tetragonal Ti₂AlRh (space group P4/mmm, #123) by r²SCAN → density 6.204 g/cm³, mean distance to the nearest neighbour 2.705 Å, lattice constant a 3.826 Å, lattice constant c 4.126 Å, mean distance from the Rh site to its 12 nearest neighbours 2.777 Å
tetragonal ordered Ta₀.₅Nb₀.₅Mo (space group P4/mmm, #123) by GGA-PBEsol → density 11.86 g/cm³, mean distance to the nearest neighbour 2.766 Å, lattice constant a 3.196 Å, lattice constant c 6.385 Å, mean distance from the Mo site to its 13 nearest neighbours 2.931 Å
tetragonal CaIrRuSn₂ (space group I4̄m2, #119) by r²SCAN → density 8.689 g/cm³, mean distance to the nearest neighbour 2.761 Å, lattice constant a 4.453 Å, lattice constant c 11.00 Å, mean distance from the Sn site to its 5 nearest neighbours 2.643 Å
tetragonal Na₃SbSe₄ (space group I4̄2m, #121) by r²SCAN → density 3.203 g/cm³, mean distance to the nearest neighbour 2.638 Å, lattice constant a 6.643 Å, mean distance from the Na site to its 4 nearest neighbours 2.893 Å
tetragonal Y₄AuZn (space group P4/mmm, #123) by r²SCAN → density 6.362 g/cm³, mean distance to the nearest neighbour 3.071 Å, lattice constant a 3.571 Å, lattice constant c 12.65 Å, mean distance from the Au site to its 8 nearest neighbours 3.085 Å
orthorhombic ordered In₀.₂₅Ga₀.₇₅P (space group Amm2, #38) by r²SCAN → density 4.306 g/cm³, mean distance to the nearest neighbour 2.383 Å, lattice constant a 3.933 Å, lattice constant b 7.878 Å, lattice constant c 11.15 Å, mean distance from the P site to its 4 nearest neighbours 2.413 Å
monoclinic SrS₄ (space group C2/c, #15) by GGA-PBEsol → density 3.350 g/cm³, mean distance to the nearest neighbour 2.214 Å, lattice constant a 6.055 Å, lattice constant b 9.396 Å, lattice constant c 7.523 Å, β of the conventional cell 90.29 °
rhombohedral Ti₂NiAl₃ (space group R3̄m, #166) by r²SCAN → density 4.429 g/cm³, mean distance to the nearest neighbour 2.588 Å, lattice constant a 5.097 Å, lattice constant c 11.77 Å, mean distance from the Ni site to its 6 nearest neighbours 2.452 Å
monoclinic Y₂InGaSe (space group Cm, #8) by r²SCAN → density 6.050 g/cm³, mean distance to the nearest neighbour 2.814 Å, mean distance from Ga to its 3 nearest neighbours 2.601 Å, mean distance from In to its 3 nearest neighbours 2.601 Å
triclinic B₅P₂AsBiSb (space group P1, #1) by r²SCAN → density 5.888 g/cm³, mean distance to the nearest neighbour 2.044 Å, lattice constant a 4.907 Å, lattice constant b 5.995 Å, lattice constant c 6.005 Å, mean distance from Sb to its 4 nearest neighbours 2.251 Å
rhombohedral ordered Hg₀.₂Zn₀.₈S₀.₈Se₀.₂ (space group R3m, #160) by r²SCAN → density 5.221 g/cm³, mean distance to the nearest neighbour 2.366 Å, lattice constant a 3.890 Å, lattice constant c 48.74 Å, mean distance from the Hg site to its 4 nearest neighbours 2.586 Å
rhombohedral Ta₂CTe₂ (space group R3̄m, #166) by r²SCAN+D3(BJ) → density 10.48 g/cm³, mean distance to the nearest neighbour 2.478 Å, lattice constant a 3.416 Å, lattice constant c 29.58 Å, mean distance from the Te site to its 3 nearest neighbours 2.811 Å
tetragonal SrPt₂In₂ (space group I4/mmm, #139) by r²SCAN → density 10.16 g/cm³, mean distance to the nearest neighbour 2.831 Å, lattice constant a 4.445 Å, lattice constant c 11.70 Å, mean distance from the Pt site to its 5 nearest neighbours 2.721 Å
Zr3AuGa5 (space group P-62m) by r²SCAN → density 8.449 g/cm³, mean distance to the nearest neighbour 2.640 Å, lattice constant a 6.838 Å, lattice constant c 3.976 Å, mean distance from the Au site to its 9 nearest neighbours 2.711 Å
orthorhombic Y₂Si₃Al₃ (space group Pmmm, #47) by r²SCAN → density 3.867 g/cm³, mean distance to the nearest neighbour 2.899 Å, lattice constant a 4.193 Å, lattice constant b 4.336 Å, lattice constant c 8.101 Å, mean distance from the Si site to its 12 nearest neighbours 2.959 Å
BaHOCl (space group P63mc) by r²SCAN → density 3.574 g/cm³, mean distance to the nearest neighbour 1.898 Å, lattice constant a 4.450 Å, lattice constant c 10.28 Å, mean distance from the Cl site to its 13 nearest neighbours 3.360 Å